Calculated properties

Calculations on an Al$_{Zr}$-F$_{i}$ pair in monoclinic zirconium dioxide (P2$_1$/c) (charge -1, spin 1/2, about C1 symmetry, nucleus: Zr with 8 O at 2.05 to 2.36 Å, 2.23 Å from the atom with the most spin) with DD-PBE0 on HSE06 geometries (remark: this charge is never the stable one) yield a C$_Q$(⁹¹Zr) of 24.5 MHz and a ∫(ρ↑ − ρ↓) dV over the atom's Voronoi cell of -0.015 electrons.
With HISS, we obtain for C_O point defect close to the interface of amorphous HfO$_2$ on amorphous InGaZnO$_4$ (3.1 Å into the a-InGaZnO$_4$ from interface 1) (remark: one site in one model; one charge is only metastable; the glass itself may hold the carrier; includes a wider rearrangement of the stack; the same calculation in HSE06 missed its lab check) an E$_t$ − E$_v$ (0/-1), a-InGaZnO$_4$ of 4.05 eV.
Calculations on a Fe$_{Ga}$-Mg$_{Ga}$ pair in wurtzite gallium(III) nitride (P6$_3$mc) (charge 0, spin 2, about Cs symmetry, nucleus: Ga with 4 N at 1.94 to 1.99 Å, 3.18 Å from the atom with the most spin, mean of 2 alike) with HSE06 yield a nuclear quadrupole coupling constant (NQCC) of gallium-69 of 14.3 MHz, a quadrupolar asymmetry parameter η$_Q$ of 0.10, a ∫(ρ↑ − ρ↓) dV over the atom's Voronoi cell of 0.006 electrons, a s-projected spin magnetization within the atom's PAW sphere of 0.003 electrons and a spin-up minus spin-down p occupation in the atom's PAW sphere of 0.002 electrons.
Calculations on the reaction PtCl2(CO)2* → PtCl2(CO)* + CO* on Si-terminated PtSi(011) (axes b < a < c) precovered with 5.7 Cl per nm² (A = 1.58 nm²) with RPBE//rev-vdW-DF2 (remark: the saddle has no imaginary mode on a rigid slab; the surface itself rearranges; the layer rearranges into a higher form than its reference, and a lower one may exist) yield a TS energy vs. gas-phase reactant of 3.28 eV.
With DD-PBE0 on HSE06 geometries, we obtain for Rh$_{i}$ in beta-silicon nitride (0 charge state, S = 1/2, symmetry close to C1) a total spin population on the N atoms of 0.13 electrons, a total spin population on the Rh atoms of 0.88 electrons and a total spin population on the Si atoms of -0.01 electrons.
With rev-vdW-DF2, we obtain for Ru(acac)3(ads) → Ru(CH$_3$C(O)CHC(CH$_2$)O)(acac)2(ads) + H(ads) on Si-precovered Ru(10$\bar{1}$5) (5.9 Si/nm²) (1.69 nm² cell, acac: acetylacetonate) a C-H bond length in the transition state (breaking bond) of 1.39 Å, an imaginary frequency of the transition state (magnitude, rigid slab) of 764 cm^-1, a transition-state net Bader charge of the adsorbate of -0.81 e and a zero-point energy correction to the forward activation energy of -0.15 eV.
Calculations on a shorted capacitor of polar (Pca21) Hf0.5Zr0.5O2 (001) between Ti-ended TiN(111) electrodes (8 cation planes thick, ordered alloy, rock-salt TiN strained to fit the film, single domain, polarization counted from cubic fluorite, with Ge in place of all the outermost cations at its top interface, polarized away from the top interface) with PBEsol on r2SCAN+rVV10 geometries (remark: the same calculation in HSE06 missed its lab check; an interface reacted; the film became distorted at an interface) yield an electron injection barrier at the electrode from which the polarization points away of 2.09 eV, a Schottky barrier for electrons Φ$_{Bn}$ (P toward the contact) of 0.39 eV, a p-type SBH (polarization away from the interface) of 1.98 eV and an E$_F$ − E$_V$ at the interface that the polarisation points towards of 3.68 eV.
With HSE06 on r2SCAN+rVV10 geometries, we obtain for tetragonal Fe-doped BaTiO$_3$ with the Fe_Ti–V_O pair sitting at its 180° (100) domain wall (biaxially clamped to SrTiO$_3$ along a and b, one defect of charge +1 per 65 Å² of wall, on sites (0.5, 0.5, 0.5) and (0.5, 0, 0.5) of the nonpolar prototype cell, wall translated as a flat plane) (remark: not checked against measurements; sensitive to the k-mesh; may not be converged with the cell's length) a barrier to domain-wall motion in the defect-free reference, same wall area of 0.413 eV.
With r2SCAN, we obtain for Ba$_{Al}$ in Al$_7$BN$_8$ (Cm) (ordered alloy, Wyckoff position 4b, coordinated by 4 N at an average distance of 1.90 Å) a barium Bader net charge at a total defect charge of +3 of 1.35 e, a barium Bader net charge at a total defect charge of +2 of 1.33 e and a barium Bader net charge at a total defect charge of -1 of 1.31 e.
Calculations on Cr$_{Si}$ in disilicon dinitride oxide (Cmc2$_1$) (N↑ − N↓ equivalent to 3 μB at q = -3 and 4 μB at q = -4) with HSE06 (remark: one charge is never the lowest (negative U); the same atoms are lower as another defect; the spin is unsure; an unsure charge correction; such values missed their lab check) yield a lattice relaxation energy in charge state -3, starting from the relaxed structure of charge state -4 of 0.82 eV, a mean number of phonons emitted (Huang–Rhys factor) on relaxing in charge state -3 from the charge -4 geometry of 15, a ħω_eff, charge state q = -3, along the -3/-4 configuration coordinate of 43 meV, a lattice relaxation energy in charge state -4, starting from the relaxed structure of charge state -3 of 0.80 eV, a mean number of phonons emitted (Huang–Rhys factor) on relaxing in charge state -4 from the charge -3 geometry of 15 and a ħω_eff, charge state q = -4, along the -3/-4 configuration coordinate of 42 meV.
With LDA on r2SCAN+rVV10 geometries, we obtain for a polar o-phase (Pca21) ZrO$_2$ (111) layer between two grounded Cr (111) contacts (body-centred cubic Cr strained onto a film of 6 cation planes, atomically abrupt contacts, single-domain state, zero of polarisation at cubic fluorite) (remark: not checked against measurements; the electrode is strained by up to 6.5%; an electrode reconstructed; sensitive to spin) an out-of-plane electric field E$_z$ inside the film (negative if antiparallel to P) of 2.2 MV/cm.
With r2SCAN ΔSCF on r2SCAN+rVV10 geometries, we obtain for a C atom (bonded to 3 H and N; one of 8 alike) of intact adsorbed Mo(NMe2)4 on OH-terminated amorphous HfO$_2$ (6.7 OH nm⁻²) (surface coverage 0.84 nm⁻²) (remark: not checked against measurements; one small patch, and a learned potential made the glass; a lower magnetic state wasn't used; at best metastable, as a reacted form is lower) a C 1s core-level shift (CLS) vs. C bonded to 3 H and N in gas-phase Mo(NMe2)4 of -0.62 eV, an initial-state part of the C 1s shift (relative to C bonded to 3 H and N in gaseous Mo(NMe2)4) of 0.19 eV and a final-state (screening) part of the C 1s shift (relative to C bonded to 3 H and N in gaseous Mo(NMe2)4) of -0.81 eV.
With G0W0@ωB97X-D3(BJ)//ωB97X-D3(BJ), we obtain for gaseous MoCp(allyl)(CO)2 (name: (allyl)dicarbonyl(cyclopentadienyl)molybdenum) (remark: not checked against measurements) a binding energy of occupied level 7 counted down from the HOMO, degenerate levels counted once of 13.5 eV, a binding energy of occupied level 8 counted down from the HOMO, degenerate levels counted once of 14.2 eV, a binding energy of occupied level 9 counted down from the HOMO, degenerate levels counted once of 14.2 eV, a binding energy of occupied level 10 counted down from the HOMO, degenerate levels counted once of 14.3 eV, a binding energy of occupied level 11 counted down from the HOMO, degenerate levels counted once of 14.6 eV and a binding energy of occupied level 12 counted down from the HOMO, degenerate levels counted once of 14.6 eV.
With HSE06, we obtain for a vacancy of O next to a vacancy of O in θ-Al2O3 (C2/m) (charge +1, spin 1/2, on the O site with 3 Al at a mean 1.83 Å and the O site with 3 Al at a mean 1.79 Å, about C1 symmetry, nucleus: Al with 5 O at 1.84 to 1.96 Å, 3.48 Å from the atom with the most spin) (remark: this charge is never the stable one) an aluminum-27 nuclear quadrupole coupling eQV_zz/h of 8.53 MHz, a quadrupolar asymmetry parameter η$_Q$ of 0.23, a ∫(ρ↑ − ρ↓) dV over the atom's Voronoi cell of 0.139 electrons, a s-projected spin magnetization within the atom's PAW sphere of 0.007 electrons, a spin-up minus spin-down p occupation in the atom's PAW sphere of 0.015 electrons and an integrated d spin density inside the atomic PAW sphere of 0.007 electrons.
With optB86b-vdW on r2SCAN geometries, we obtain for vacancy-assisted vanadium migration in Ni$_2$Al$_3$ (P$\bar{3}$m1) (substitutional on the Al site, paired with V_Al) (remark: the same calculation in r2SCAN missed its lab check; an upper bound) an extrinsic diffusion activation energy (fixed vacancy concentration) of 0.60 eV.
With r2SCAN+rVV10, we obtain for a slab model of the monoclinic ZrO$_2$ (111) surface (P21/c, free-standing, 6 cation layers) (bare, defects per 49 Å²: 2 Gd on Zr and 1 V_O, dopant position: cation layer 1 (surface)) (remark: this method missed its lab check) a segregation energy relative to the film center (negative if favorable) of -0.971 eV per Gd.
Calculations on a C atom (bonded to 3 H and Si; C-Si 1.87 Å) of intact adsorbed SiMe3(NMe2) on bare 2×2 adatom–rest-atom reconstructed (111) face of Si (surface coverage 0.65 nm⁻²) with r2SCAN ΔSCF on r2SCAN+rVV10 geometries (remark: its lab check passed, but had no case like this; the real surface's full reconstruction is left out) yield a binding energy E$_b$ of the carbon 1s level with respect to the vacuum level of the surface without adsorbates (calibrated to one measured line) of 290.59 eV.
With r2SCAN ΔSCF on r2SCAN+rVV10 geometries, we obtain for an O atom (in Cl3MoO; bonded to Mo, and to Ir of the surface) of reacted MoOCl4 (split into Cl3MoO (on Ir and O) and Cl (on Ir)) on Ir(111)-(2×2) with 0.25 ML of O in fcc sites (surface coverage 0.98 nm⁻²) (remark: its lab check passed, but had no case like this; other products may be lower) a BE(O 1s) relative to the Fermi edge with single-line experimental calibration of 530.32 eV.
With ωB97M-V//r2SCAN+rVV10, we obtain for the ligand transfer F* + NbCl5 → Cl* + NbFCl4, which hands Cl to a top Zn atom (originally bonded to 5 F) on ZnF$_2$(110) (cell area 1.65 nm²) (remark: r2SCAN+rVV10 missed its lab check on barriers; a higher saddle may lie on the way; a lower path may exist; a more strongly bound state lies off this path; the product has a lower form; the saddle may be that of another motion) a maximum energy climb along the path through desorption, from any state to a later one of 1.82 eV.
Calculations on a vacant Al site close to the coherent, pseudomorphic Al$_{0.5}$Ga$_{0.5}$N/GaN(0001) interface (Al$_{0.5}$Ga$_{0.5}$N side of interface 2, which is the N-polar (000$\bar{1}$) face of GaN, 6.0 Å in, 4 N nearest neighbours) with HSE06 (remark: one site in one model; this method missed its lab check) yield a vertical trap level above E$_V$ of GaN, charge state -1 → -2 of 2.23 eV, an ionic relaxation energy in charge state -2 after a vertical transition from charge state -1 of 0.60 eV, a vertical trap level above E$_V$ of GaN, charge state -2 → -1 of 1.06 eV, an ionic relaxation energy in charge state -1 after a vertical transition from charge state -2 of 0.57 eV and a mass-weighted distortion ΔQ (-1/-2) of 1.5 amu^½ Å.
Calculations on the gas-phase dissociation PtF(acac)⁺ → Pt(acac)⁺ + F (acac: acetylacetonato) with ωB97M-V//ωB97X-D3(BJ) (remark: not checked against measurements) yield a dissociation energy (T = 0 K) of 3.00 eV.
With HSE06, we obtain for an O vacancy plus H close to the interface between SiO$_2$ and a polar face of Al$_{0.25}$Ga$_{0.75}$N (d = 1.0 Å into a-SiO$_2$ from the metal-polar (0001) Al$_{0.25}$Ga$_{0.75}$N interface (#1)) (remark: one site in one model; this method missed its lab check) an isotropic part of the 29Si hyperfine tensor at the atom with the largest spin, charge state 0 of -1220.8 MHz.
With r2SCAN with HSE06 band edges, we obtain for Mn on Zn's site in MgZnO2 (Pmc21) (an ordered alloy) (remark: this method missed its lab check on levels) a zero-phonon line for electron capture in charge state +1 of 2.02 eV, an E$_{rel}$ (e⁻ capture at q = +1) of 1.20 eV, a mean energy of the phonons coupled to electron capture by a center of charge +1 of 72 meV, a lower limit on the Huang–Rhys factor for electron capture by a center of charge +1 of 16.7, a classical energy barrier to non-radiative electron capture by the defect in charge state +1 of 0.14 eV and a luminescence band width at 300 K for capture of an electron by the defect with charge +1 of 0.74 eV.
With r2SCAN, we obtain for a Ga atom (bonded to 4 O and 1 H; to 4 O without the defect; 1.73 Å from the defect) at an O vacancy holding one H (charge +1; as H on metal; the missing O was bonded to 1 In and 2 Ga; nearest metals Ga at 1.7 Å, Ga at 1.8 Å, In at 2.6 Å, Ga at 3.3 Å and In at 3.7 Å) in amorphous In-Ga oxide (In:Ga = 1:5) (remark: such values missed their lab check; a learned potential made the glass) a quadrupole interaction constant C_Q of the ⁷¹Ga nucleus of 16.5 MHz and a η$_Q$ of 0.15.